DFT results

Ni6Al5In4 [R3, rhombohedral] | LDA (remark: doubtful: it includes the strain energy of another functional's geometry) | alloy formation enthalpy from the P-3m1 parent compounds Ni2In3 and Ni2Al3: 38.20 meV atom⁻¹